Compound & Space group & Case & Theory & Remark & Result \\
\hline
ScCl3 & R-3 & - & RPBE//rev-vdW-DF2 & not checked against measurements; has imaginary modes & harmonic formation free energy at 200 °C relative to solid Sc and gaseous Cl2 at 1 bar -1.766 eV/atom; harmonic formation free energy at 300 °C relative to solid Sc and gaseous Cl2 at 1 bar -1.707 eV/atom; harmonic formation free energy at 400 °C relative to solid Sc and gaseous Cl2 at 1 bar -1.650 eV/atom \\
oxidative reaction of CH3C(O)OOH with the Ge–Ge linkage of GeH2F–GeH3 (a molecular model of germanium) in aqueous medium & - & 3 further explicit waters, etchant at 1 mol/L, multistep oxidation & r2SCAN-D4/SMD//B3LYP-D4 & this method missed its lab check & Gibbs free energy of the reactant complex relative to the separated reactants at 25 °C 23.1 kJ mol⁻¹; ΔGIM relative to the sum of the isolated reactants (adduct intermediate, T = 25 °C) 43.8 kJ mol⁻¹; Gibbs energy at 25 °C of the 2nd TS (forming bond Ge–O, breaking bonds Ge–Ge and O–O, 2 hydrogen transfers) minus that of the separated reactants 70.2 kJ mol⁻¹; Gibbs free energy change from the separated reactants to the product complex at 25 °C -343.3 kJ mol⁻¹ \\
the reaction BH* → B* + H* on Ir(211) precovered with 14.6 F per nm² & - & 1.09 nm² cell & rev-vdW-DF2 & not checked against measurements; the layer rearranges into a higher form than its reference, and a lower one may exist; an adsorbed state may be short-lived; the layer has a lower arrangement that the search missed; the products may have a lower form, or attract & reaction energy for separately adsorbed reactants and products 1.05 eV \\
the reaction RuH2(PF3)4(g) + 4 N2O(g) → Ru(s) + 4 POF3(g) + H2(g) + 4 N2(g) & - & - & rev-vdW-DF2 & this method missed its lab check, putting depositions too far uphill & reaction energy (electronic) -10.06 eV; reaction free energy at 200 °C with each gas at 1 bar -12.88 eV; reaction free energy at 300 °C with each gas at 1 bar -13.41 eV; reaction free energy at 400 °C with each gas at 1 bar -13.94 eV \\
gas-phase dissociation FeI2(CO)4⁺ (rearranged) → FeI2(CO)3 + CO⁺ & - & - & ωB97M-V//ωB97X-D3(BJ) & not checked against measurements; a ground state's spin is unsure & dissociation energy D_0 7.09 eV \\
a-Al2O3 slab with 7.2 surface OH per nm² & - & reaction [C4H12NSi]* + Mo(MeCp)(CO)2(NO) → [C4H12NSi]Mo(MeCp)(CO)(NO)* + CO (Mo(MeCp)(CO)2(NO) = dicarbonyl(methylcyclopentadienyl)(nitrosyl)molybdenum) at a full inhibitor layer of bis(dimethylamino)dimethylsilane (bound by SiMe2(NMe2)2 + H* → SiC4H12N* + C2H7N; 1.8 per nm²), 1.11 nm² cell & r2SCAN+rVV10 & not checked against measurements; one patch of a glass that a learned potential made; the slab has a lower form & reaction energy before product desorption, relative to the separated reactants 0.83 eV; overall reaction energy, separated reactants to separated products 1.02 eV \\
zinc-blende gallium arsenide & - & Va_Ga-Sn_Ga pair, charge -2 & DFT (r2SCAN) & such values missed their lab check; one k-point can split like atoms by about 0.3 eV & As 3d initial-state CLS (binding-energy scale, perfect-crystal reference) of one atom at a distance of 1.3 Å from the defect centre -0.65 eV; initial-state As 3d core-level shift (CLS) in binding energy vs. pristine bulk, mean over 2 atoms 2.9 Å from the defect centre -1.11 eV; initial-state As 3d core-level shift (CLS) in binding energy vs. pristine bulk, mean over 2 atoms 3.3 Å from the defect centre -0.19 eV; As 3d initial-state CLS (binding-energy scale, perfect-crystal reference) of one atom at a distance of 3.9 Å from the defect centre -1.11 eV; As 3d initial-state CLS (binding-energy scale, perfect-crystal reference) of one atom at a distance of 4.4 Å from the defect centre -0.07 eV \\
unimolecular decomposition RuH2Cl2⁻ → Cl + RuH2Cl⁻ in vacuum & - & - & ωB97M-V//ωB97X-D3(BJ) & not checked against measurements & dissociation energy D_0 4.05 eV \\
gaseous Ta(NtBu) & - & name: (tert-butylimido)tantalum & ωB97M-V//ωB97X-D3(BJ) & not checked against measurements & VEA 0.29 eV; adiabatic electron affinity Eea 0.41 eV; first VDE of the corresponding monoanion 0.51 eV \\
bare W(110) versus amorphous SiO2 with 4.1 OH per nm² & - & initial uptake of tricarbonyl(trimethylenemethane)ruthenium after the inhibitor butanal (100 Pa; a full layer wherever it stays), precursor at 10 Pa & transition-state theory on r2SCAN+rVV10 (no better than guessing on published processes) & this method missed its lab check on sticking probabilities; first steps on ideal surfaces, not a film's selectivity; one patch of a glass that a learned potential made; the limits are for a further step that takes 1 s or no time; the reference surface relaxed to a lower form; the slab has a lower form; this approach missed its lab check on selectivity; uptake on W(110) is rough & lower limit of log10 of the uptake-rate ratio W(110)/SiO2 at 150 °C -8.2; lower limit of log10 of the uptake-rate ratio W(110)/SiO2 at 250 °C -9.5; lower limit of log10 of the uptake-rate ratio W(110)/SiO2 at 350 °C -10.4; log10(uptake rate on W(110) / uptake rate on SiO2) at 150 °C, upper limit -7.0; log10(uptake rate on W(110) / uptake rate on SiO2) at 250 °C, upper limit -4.5; log10(uptake rate on W(110) / uptake rate on SiO2) at 350 °C, upper limit -2.0 \\
ZnInGaO4 (indium gallium zinc oxide) & R3m, no. 160 & substitutional vanadium impurity at the zinc site, ordered model, charge +3 & hybrid DFT (HSE06) & its small supercell probably lowers the symmetry & V self-force constant along the softest principal axis 35.6 eV/Å²; on-site force constant of V along the intermediate principal axis 51.7 eV/Å²; on-site force constant of V along the stiffest direction 52.0 eV/Å² \\
ligand substitution reaction of [Mn(H2O)6]²⁺ with C6H5O7³⁻ that produces [Mn(C6H5O7)(H2O)4]⁻ and 2 H2O in aqueous medium & - & ligand, in any protonation state: citrate & LC-ωPBE-D3(BJ)/SMD//B3LYP-D4 with no outer waters & the same calculation in ωB97M-V/SMD missed its lab check; the method's mean absolute error on like measurements is 8.8 log units & binding constant expressed as log10 K at 25 °C 14.8 \\
SiH3(NMe2) adsorbed on fluorinated monoclinic HfO2(-111), with 18.3 F per nm² & - & coverage 0.76 per nm², intact & rev-vdW-DF2//r2SCAN+rVV10 & not checked against measurements; the surface is metastable, as it has a lower form; a bond of the surface opens & adsorption energy (negative if bound) -0.61 eV \\
cubic indium phosphide & F-43m, no. 216 & point defect Va_P, charge 0, spin 1/2, about D2d symmetry, nucleus: In with 3 P at 2.57 to 2.65 Å, with the most spin, mean of 4 alike & DD-PBE0 on HSE06 geometries & this charge is never the stable one; a mean over unlike nuclei or directions; the isotropic part lacks core polarization & ¹¹⁵In isotropic hyperfine constant 913 MHz; anisotropic ¹¹⁵In hyperfine interaction constant b (A∥ = a + 2b) 33.4 MHz \\
*Ir(C2H5)(CO)3 → *Ir(C2H4)(CO)3 + *H on the Al/Ir-terminated IrAl(110) facet & - & - & harmonic transition-state theory on RPBE//rev-vdW-DF2 & - & log10 of the rate constant of the forward reaction in s⁻¹ at 200 °C 2.1; log10 of the rate constant of the forward reaction in s⁻¹ at 300 °C 3.9; log10 of the rate constant of the forward reaction in s⁻¹ at 400 °C 5.1; log10 of the reverse rate coefficient in s⁻¹ per surface site at 300 °C, for unit coverages of the reacting species 2.0 \\
zircon-type hafnium silicate & - & Va_O-F_O pair, charge +1, C1 symmetry, atom: the defect's F, with 1 Si and 2 Hf as neighbours & HSE06 at r2SCAN's lattice & - & Einstein wavenumber ν̃_E in the stiffest direction with the remaining atoms held fixed 452 cm-1 \\
tetragonal P42/nmc ZrO2 with Ni substituting 9.38% of the cation sites and charge-compensating vacancies on 4.69% of the O sites & - & stress-free, one quasi-random Zr29Ni3O61 cell & DFT-LDA & not checked against measurements; the gap is narrow, which makes responses unsure & ε∞ (mean) 5.73 \\
Si2N2O (disilicon dinitride oxide) & Cmc21, no. 36 & Va_Si-Va_N pair, charge 0, spin 1/2, about C1 symmetry, nucleus: Si with 1 O at 1.63 Å and 3 N at 1.72 to 1.73 Å, 3.71 Å from the atom with the most spin & hybrid DFT (HSE06) & the isotropic part lacks core polarization & Si-29 contact hyperfine constant 1.46 MHz; A_dip(²⁹Si) (A∥ = A_iso + 2A_dip) -0.26 MHz \\
anatase TiO2 with 3 Ga for Ti and 1 interstitial Ga in 12 formula units & - & lowest arrangement found, stress-free, space group P1, the ideal anatase cell's axes a ≤ b & r2SCAN+rVV10 & this method missed its lab check & soft-mode frequency (E ∥ a) 83 cm-1; wavenumber of the soft transverse optical phonon polarised along b 256 cm-1; wavenumber of the soft transverse optical phonon polarised along c 307 cm-1; soft-mode fraction of the ionic dielectric constant along a 0.21; Δε_soft/ε_ion along b 0.18; fractional soft-mode contribution to ε_ion along c 0.14 \\
gas-phase dissociative electron attachment e⁻ + BCl3(NHMe2) → BCl2(NHMe2)⁻ (as loosely held pieces) + Cl & - & - & ωB97M-V//ωB97X-D3(BJ) & not checked against measurements & 0 K thermochemical limit for the reaction 4.70 eV \\
the gas-phase dissociation YBr2(NH2) → YBr2 + NH2 & - & - & r2SCAN-D4//ωB97X-D3(BJ) & not checked against measurements & dissociation energy at 0 K 4.22 eV \\
As_2O≡Ga• centre near the interface of Al2O3 on cation-terminated In0.5Ga0.5As(001) & - & 0.5 Å into the In0.5Ga0.5As from interface 2, the lower cation-terminated (001) face of In0.5Ga0.5As against Al2O3, total charge +1, reaction: Ga-H + H on an anion → bare Ga + H2 & DFT (r2SCAN) & one path at one site in one model; only H's modes are counted, with one too many at the saddle; not checked against measurements & ΔZPE of the forward barrier for H -0.097 eV; ZPE(TS) − ZPE(initial state), D isotope -0.068 eV; change in reverse barrier height due to zero-point energy, H case 0.029 eV; zero-point energy correction to the reverse barrier for deuterium 0.020 eV; ZPE correction to ΔE_rxn with ordinary hydrogen (protium) -0.126 eV; reaction ZPE change, products minus reactants, with D -0.089 eV \\
the reaction CO2* → CO* + O* on Al/Ni-terminated NiAl(110) precovered with 8.5 CO per nm² & - & 0.94 nm² cell & RPBE//rev-vdW-DF2 & not checked against measurements; the surface itself rearranges & reaction energy for separately adsorbed reactants and products 0.48 eV \\
wurtzite GaN with 25% In on the cation sublattice & - & stress-free, one quasi-random Ga36In12N48 cell, uniform polarization reversal through the layered hexagonal structure & r2SCAN+rVV10 & - & transition-state volume per cation 24.04 Å^3; c/a ratio at the saddle point 1.409; computed energy band gap (at the transition state) 1.3 eV \\